Simulation summary

Within LDA on r2SCAN+rVV10 geometries, a polar o-phase (Pca21) HfO₂ (001) film with 6 layers of metal ions and vacuum on both sides (polar axis c, 1×2 cell, with 2 × (OH⁻ added on the positive face and H⁺ added on the negative face), doped with 1 La for Hf and 1 interstitial H per 52 Å² cell, dopants in the middle layers) (remark: not checked against measurements) is found to have an energy to dissolve hexagonal La₂O₃ along with H₂O in the host and precipitate monoclinic HfO₂ of -0.527 eV per La.